GeS2 (amorphous), one HF molecule, at the bottleneck of one simulation cell, centered 2.37 Å from the nearest atom of the unperturbed glass, shortest guest–host contact H···S 2.02 Å / r²SCAN+rVV10 (remark: not checked against measurements; a learned potential made the glass) / gas permeation barrier, taken as the maximum insertion energy along the easiest path through the glass with respect to the free gas -0.11 eV / diffusion activation energy E_D (maximum along the most favourable pathway through the glass, measured from the most stable site) 0.38 eV / ZPVE contribution to the permeation energy barrier 0.05 eV
amorphous SnO2, one He atom / r²SCAN on r²SCAN+rVV10 geometries (remark: not checked against measurements; a learned potential made the glass) / activation energy for permeation, from the gas phase to the top of the easiest path through the glass (median of 5 cells) 1.75 eV / diffusion energy barrier ΔE_diff (top of the easiest pathway through the glass, with the lowest-energy site as zero), median value for 5 cells 1.37 eV